Simulation summary

amorphous Ga2O3, O vacancy holding one H (charge 0; as H on metal; the missing O was bonded to 3 Ga; nearest metals Ga at 1.1 Å, Ga at 1.8 Å, Ga at 3.0 Å, Ga at 3.5 Å and Ga at 3.7 Å) by DFT-HSE06 (remark: not checked against measurements; a learned potential made the glass) → ΔE vs. the mean of the q+1 and q−1 charge states (state q never stable if ΔE > 0) 1.27 eV
amorphous In-Ga-Zn oxide (In:Ga:Zn = 4:1:1), O vacancy (charge +1; the missing O was bonded to 1 In, 1 Ga and 2 Zn; nearest metals Ga at 1.8 Å, In at 2.3 Å, Zn at 2.3 Å, Zn at 2.5 Å and Zn at 3.4 Å) by DFT-HSE06 (remark: not checked against measurements; a learned potential made the glass; it may ionize in a larger cell) → ΔE vs. the mean of the q+1 and q−1 charge states (state q never stable if ΔE > 0) 0.57 eV
amorphous InGaZnO4 generated with a cooling rate of 270 K/ps, O vacancy (charge +1; the missing O was bonded to 1 In and 3 Zn; nearest metals In at 1.6 Å, Zn at 1.9 Å, Zn at 2.3 Å, Zn at 2.4 Å and Ga at 3.6 Å) by DFT-HSE06 (remark: not checked against measurements; a learned potential made the glass) → ΔE vs. the mean of the q+1 and q−1 charge states (state q never stable if ΔE > 0) 1.63 eV
a-In-Zn-O (cation ratio In:Zn = 2:1), O vacancy (charge +1; the missing O was bonded to 4 In; nearest metals In at 1.7 Å, In at 2.4 Å, In at 2.5 Å, In at 2.8 Å and Zn at 3.6 Å) by DFT-HSE06 (remark: not checked against measurements; a learned potential made the glass; it may ionize in a larger cell) → ΔE vs. the mean of the q+1 and q−1 charge states (state q never stable if ΔE > 0) 1.33 eV
a-In-Zn-O (cation ratio In:Zn = 1:1), O vacancy (charge +1; the missing O was bonded to 2 In and 1 Zn; nearest metals In at 2.0 Å, Zn at 2.1 Å, In at 2.3 Å, In at 3.1 Å and Zn at 3.8 Å) by DFT-HSE06 (remark: not checked against measurements; a learned potential made the glass; it may ionize in a larger cell) → ΔE vs. the mean of the q+1 and q−1 charge states (state q never stable if ΔE > 0) 0.61 eV
a-Ga-Zn-O (cation ratio Ga:Zn = 1:2), O vacancy (charge +1; the missing O was bonded to 1 Ga and 2 Zn; nearest metals Ga at 1.8 Å, Zn at 2.1 Å, Zn at 2.3 Å, Zn at 3.2 Å and Ga at 3.4 Å) by DFT-HSE06 (remark: not checked against measurements; a learned potential made the glass; it may ionize in a larger cell) → ΔE vs. the mean of the q+1 and q−1 charge states (state q never stable if ΔE > 0) 0.62 eV
amorphous In-Ga-Zn-O (In:Ga:Zn = 3:2:1), O vacancy (charge +1; the missing O was bonded to 3 In; nearest metals In at 2.1 Å, In at 2.2 Å, In at 2.3 Å, Ga at 3.0 Å and Ga at 3.4 Å) by DFT-HSE06 (remark: not checked against measurements; a learned potential made the glass; it may ionize in a larger cell) → ΔE vs. the mean of the q+1 and q−1 charge states (state q never stable if ΔE > 0) 1.00 eV
amorphous In-Ga-Zn-O (In:Ga:Zn = 5:1:3), O vacancy holding one H (charge 0; as H on metal; the missing O was bonded to 2 In, 1 Ga and 1 Zn; nearest metals Ga at 2.0 Å, In at 2.1 Å, In at 2.2 Å, Zn at 2.4 Å and In at 3.4 Å) by DFT-HSE06 (remark: not checked against measurements; a learned potential made the glass) → ΔE vs. the mean of the q+1 and q−1 charge states (state q never stable if ΔE > 0) 1.33 eV
amorphous In-Ga-Zn-O (In:Ga:Zn = 2:1:3), O vacancy holding one H (charge 0; as H on metal; the missing O was bonded to 1 In and 3 Zn; nearest metals Zn at 1.9 Å, Zn at 2.2 Å, In at 2.2 Å, Zn at 2.4 Å and Zn at 3.2 Å) by DFT-HSE06 (remark: not checked against measurements; a learned potential made the glass; it may ionize in a larger cell) → ΔE vs. the mean of the q+1 and q−1 charge states (state q never stable if ΔE > 0) 1.22 eV
amorphous In-Ga oxide (In:Ga = 2:1), O vacancy (charge +1; the missing O was bonded to 4 In; nearest metals In at 2.1 Å, In at 2.1 Å, In at 2.4 Å, In at 2.4 Å and Ga at 3.8 Å) by DFT-HSE06 (remark: not checked against measurements; a learned potential made the glass; it may ionize in a larger cell) → ΔE vs. the mean of the q+1 and q−1 charge states (state q never stable if ΔE > 0) -0.09 eV
a-In-Ga-O (cation ratio In:Ga = 1:1), O vacancy (charge +1; the missing O was bonded to 2 In and 1 Ga; nearest metals In at 2.1 Å, In at 2.3 Å, Ga at 3.3 Å, In at 3.4 Å and In at 3.6 Å) by DFT-HSE06 (remark: not checked against measurements; a learned potential made the glass; it may ionize in a larger cell) → ΔE vs. the mean of the q+1 and q−1 charge states (state q never stable if ΔE > 0) 0.29 eV
a-Ga-Zn-O (cation ratio Ga:Zn = 2:1), O vacancy (charge +1; the missing O was bonded to 2 Ga and 1 Zn; nearest metals Zn at 1.6 Å, Ga at 1.7 Å, Ga at 2.7 Å, Ga at 3.2 Å and Ga at 3.5 Å) by DFT-HSE06 (remark: not checked against measurements; a learned potential made the glass) → ΔE vs. the mean of the q+1 and q−1 charge states (state q never stable if ΔE > 0) 1.73 eV
a-Ga-Zn-O (cation ratio Ga:Zn = 1:1), O vacancy (charge +1; the missing O was bonded to 2 Ga and 1 Zn; nearest metals Ga at 1.9 Å, Ga at 1.9 Å, Ga at 3.5 Å, Ga at 3.6 Å and Zn at 3.6 Å) by DFT-HSE06 (remark: not checked against measurements; a learned potential made the glass; the structure isn't a minimum in HSE06) → ΔE vs. the mean of the q+1 and q−1 charge states (state q never stable if ΔE > 0) 0.97 eV
amorphous In-Ga-Zn-O (In:Ga:Zn = 1:3:2), O vacancy (charge +1; the missing O was bonded to 1 In and 3 Ga; nearest metals Ga at 1.6 Å, Ga at 1.8 Å, Ga at 2.3 Å, In at 2.4 Å and Ga at 3.2 Å) by DFT-HSE06 (remark: not checked against measurements; a learned potential made the glass) → ΔE vs. the mean of the q+1 and q−1 charge states (state q never stable if ΔE > 0) 0.93 eV
a-Ga-Zn-O (cation ratio Ga:Zn = 5:1), O vacancy (charge +1; the missing O was bonded to 2 Ga and 1 Zn; nearest metals Ga at 1.8 Å, Ga at 2.1 Å, Zn at 2.4 Å, Ga at 2.8 Å and Ga at 3.2 Å) by DFT-HSE06 (remark: not checked against measurements; a learned potential made the glass) → ΔE vs. the mean of the q+1 and q−1 charge states (state q never stable if ΔE > 0) 0.66 eV
amorphous In-Ga-Zn oxide (In:Ga:Zn = 2:1:2), O vacancy (charge +1; the missing O was bonded to 2 In, 1 Ga and 1 Zn; nearest metals Ga at 1.8 Å, Zn at 1.9 Å, In at 2.7 Å, In at 2.7 Å and Zn at 3.3 Å) by DFT-HSE06 (remark: not checked against measurements; a learned potential made the glass) → ΔE vs. the mean of the q+1 and q−1 charge states (state q never stable if ΔE > 0) 0.71 eV
amorphous In-Ga-Zn-O (In:Ga:Zn = 5:1:6), O vacancy (charge +1; the missing O was bonded to 4 In; nearest metals In at 1.7 Å, In at 2.2 Å, In at 2.3 Å, In at 2.4 Å and Zn at 3.7 Å) by DFT-HSE06 (remark: not checked against measurements; a learned potential made the glass; it may ionize in a larger cell) → ΔE vs. the mean of the q+1 and q−1 charge states (state q never stable if ΔE > 0) 0.65 eV
amorphous In-Ga-Zn-O (In:Ga:Zn = 1:2:1), O vacancy (charge +1; the missing O was bonded to 1 In, 1 Ga and 1 Zn; nearest metals In at 1.9 Å, Zn at 2.0 Å, Ga at 2.6 Å, Ga at 3.7 Å and Ga at 3.9 Å) by DFT-HSE06 (remark: not checked against measurements; a learned potential made the glass) → ΔE vs. the mean of the q+1 and q−1 charge states (state q never stable if ΔE > 0) 0.22 eV
amorphous Ga-Zn oxide (Ga:Zn = 1:5), O vacancy holding one H (charge 0; as H on metal; the missing O was bonded to 4 Zn; nearest metals Zn at 1.7 Å, Zn at 2.1 Å, Zn at 2.2 Å, Zn at 2.7 Å and Ga at 3.2 Å) by DFT-HSE06 (remark: not checked against measurements; a learned potential made the glass; it may ionize in a larger cell) → ΔE vs. the mean of the q+1 and q−1 charge states (state q never stable if ΔE > 0) 0.13 eV
amorphous In-Ga-Zn oxide (In:Ga:Zn = 2:3:1), O vacancy holding one H (charge 0; as H on metal; the missing O was bonded to 1 In and 2 Ga; nearest metals Ga at 1.9 Å, In at 1.9 Å, Ga at 2.1 Å, Ga at 3.1 Å and Ga at 3.6 Å) by DFT-HSE06 (remark: not checked against measurements; a learned potential made the glass) → ΔE vs. the mean of the q+1 and q−1 charge states (state q never stable if ΔE > 0) 1.01 eV
amorphous In-Ga-Zn-O (In:Ga:Zn = 1:4:1), O vacancy (charge +1; the missing O was bonded to 1 In and 3 Ga; nearest metals Ga at 1.8 Å, Ga at 2.1 Å, Ga at 2.5 Å, In at 2.5 Å and Ga at 3.2 Å) by DFT-HSE06 (remark: not checked against measurements; a learned potential made the glass) → ΔE vs. the mean of the q+1 and q−1 charge states (state q never stable if ΔE > 0) 0.48 eV
amorphous In-Ga-Zn-O (In:Ga:Zn = 3:1:2), O vacancy (charge +1; the missing O was bonded to 1 In, 1 Ga and 2 Zn; nearest metals In at 1.8 Å, Zn at 2.2 Å, Zn at 2.6 Å, Ga at 3.0 Å and Ga at 3.6 Å) by DFT-HSE06 (remark: not checked against measurements; a learned potential made the glass) → ΔE vs. the mean of the q+1 and q−1 charge states (state q never stable if ΔE > 0) 0.68 eV
a-In-Zn-O (cation ratio In:Zn = 1:5), O vacancy holding two H (charge +1; as two H on metals; the missing O was bonded to 4 Zn; nearest metals Zn at 1.8 Å, Zn at 1.9 Å, Zn at 2.3 Å, Zn at 2.4 Å and Zn at 3.1 Å) by DFT-HSE06 (remark: not checked against measurements; a learned potential made the glass; the structure isn't a minimum in HSE06) → ΔE vs. the mean of the q+1 and q−1 charge states (state q never stable if ΔE > 0) 2.36 eV
amorphous In-Ga oxide (In:Ga = 1:5), O vacancy (charge +1; the missing O was bonded to 1 In and 2 Ga; nearest metals Ga at 2.1 Å, In at 2.1 Å, Ga at 2.6 Å, Ga at 2.9 Å and Ga at 3.4 Å) by DFT-HSE06 (remark: not checked against measurements; a learned potential made the glass; it may ionize in a larger cell) → ΔE vs. the mean of the q+1 and q−1 charge states (state q never stable if ΔE > 0) 0.64 eV